Simulation summary

tetragonal MgHgZn2S4 in I-42m, tetragonal, self-trapped hole (STH); r2SCAN meta-GGA (remark: no self-trapped carrier was found); polaron binding energy: 0.00 eV
monoclinic PdGeS3 in C2/m, monoclinic, self-trapped hole (STH); r2SCAN+rVV10 (remark: no self-trapped carrier was found); polaron binding energy: 0.00 eV
orthorhombic Ca4PdN2 in Cmcm, orthorhombic, self-localized electron; r2SCAN meta-GGA (remark: no self-trapped carrier was found); polaron binding energy: 0.00 eV
tetragonal BaSr4Au2O8 in I4/mmm, tetragonal, self-localized electron; r2SCAN meta-GGA; polaron binding energy: 0.25 eV; energy level below the conduction band minimum: 1.28 eV; distortion energy E_dist: 1.03 eV; activation energy for hopping: 0.25 eV
monoclinic indium(III) selenide (In2Se3) in Cc, monoclinic, self-localized electron; r2SCAN+rVV10 (remark: no self-trapped carrier was found); polaron binding energy: 0.00 eV
tetragonal Ti2Ni2AlBi in I-42d, tetragonal, self-trapped hole (STH); r2SCAN meta-GGA (remark: no self-trapped carrier was found); polaron binding energy: 0.00 eV
monoclinic Cu2ZnIn2S5 in Cm, monoclinic, self-localized electron; r2SCAN meta-GGA (remark: no self-trapped carrier was found); polaron binding energy: 0.00 eV
triclinic Sr2B5O9(OH)·H2O in P1, triclinic, self-localized electron; r2SCAN meta-GGA; polaron binding energy: 1.10 eV; energy level below the conduction band minimum: 4.00 eV; distortion energy E_dist: 2.90 eV
La10Se19 in P42/n, self-trapped electron; r2SCAN+rVV10 (remark: no self-trapped carrier was found); polaron binding energy: 0.00 eV
RbSn2(PO4)3 in R-3, self-trapped hole; r2SCAN meta-GGA; polaron binding energy: 0.92 eV; E_t − E_v: 2.46 eV; distortion energy E_dist: 1.54 eV
monoclinic DyMoO4Cl in C2/m, monoclinic, self-localized electron; r2SCAN meta-GGA; polaron binding energy: 0.74 eV; energy level below the conduction band minimum: 1.93 eV; distortion energy E_dist: 1.19 eV; activation energy for hopping: 0.52 eV
trigonal lithium hexathiohypodiphosphate (Li4P2S6) in P-3m1, trigonal, self-trapped hole (STH); r2SCAN meta-GGA; polaron binding energy: 0.03 eV; E_t − E_v: 0.57 eV; distortion energy E_dist: 0.54 eV
rhombohedral Ba2SeS in R-3m, rhombohedral, self-trapped hole (STH); r2SCAN+rVV10 (remark: no self-trapped carrier was found); polaron binding energy: 0.00 eV
berlinite-type gallium phosphate, self-trapped hole (STH); r2SCAN meta-GGA; polaron binding energy: 0.93 eV; E_t − E_v: 2.29 eV; distortion energy E_dist: 1.36 eV; activation energy for hopping: 0.39 eV
orthorhombic osmium sesquisilicide (Os2Si3) in Pbcn, orthorhombic, self-trapped hole (STH); r2SCAN meta-GGA (remark: no self-trapped carrier was found); polaron binding energy: 0.00 eV
monoclinic Ba2SrWO6 in C2/m, monoclinic, self-trapped hole (STH); r2SCAN meta-GGA; polaron binding energy: 0.81 eV; E_t − E_v: 2.30 eV; distortion energy E_dist: 1.49 eV
monoclinic CuZnGaSe3 in Cm, monoclinic, self-trapped hole (STH); r2SCAN meta-GGA (remark: no self-trapped carrier was found); polaron binding energy: 0.00 eV
β-silicon nitride in P63/m, hexagonal, self-trapped hole (STH); r2SCAN meta-GGA; polaron binding energy: 0.16 eV; E_t − E_v: 0.87 eV; distortion energy E_dist: 0.71 eV
rutile ZnF2 in P42/mnm, self-trapped electron; r2SCAN meta-GGA (remark: no self-trapped carrier was found); polaron binding energy: 0.00 eV
tetragonal Hf2RuPdBi2 in I-42d, tetragonal, self-localized electron; r2SCAN meta-GGA (remark: no self-trapped carrier was found); polaron binding energy: 0.00 eV
orthorhombic MgPdPt2O6 in Cmmm, orthorhombic, self-trapped hole (STH); r2SCAN meta-GGA (remark: no self-trapped carrier was found); polaron binding energy: 0.00 eV
tetragonal Ga2SbSe4 in P4/nnc, tetragonal, self-trapped hole (STH); r2SCAN+rVV10; polaron binding energy: 0.19 eV; E_t − E_v: 0.57 eV; distortion energy E_dist: 0.38 eV
monoclinic lead sesquioxide (Pb2O3) in P21/c, monoclinic, self-localized electron; r2SCAN meta-GGA; polaron binding energy: 0.02 eV; energy level below the conduction band minimum: 0.77 eV; distortion energy E_dist: 0.75 eV
α-magnesium arsenide, self-localized electron; r2SCAN meta-GGA (remark: no self-trapped carrier was found); polaron binding energy: 0.00 eV